Simulation summary

Ga2In2P3As (#160)
functional: HSE06
calculated band gap: 1.27 eV

GaAlSbAs (Pmm2)
functional: LC-ωPBE
calculated band gap: 5.00 eV

SnCuSb2 (#122), under biaxial strain of -0.75% in the (001) plane
functional: LDA
calculated band gap: 0.00 eV

Ru2CoPtNi2 (P4mm), on the lattice of Fe2CoPtNi2
functional: HSE06
calculated band gap: 0.00 eV

NbTaCr2C4 (#166), R-3m ordering, 40% unlike pairs
functional: PBEsol+DMFT
calculated band gap: 0.00 eV

PtNiSr2O6 (#164)
functional: HSE06
calculated band gap: 2.46 eV

BaLuO6I (P312)
functional: TASK
calculated band gap: 3.51 eV

AlLiSiGeO6 (#3), under biaxial strain of +1% in the (010) plane
functional: PBE0
calculated band gap: 6.99 eV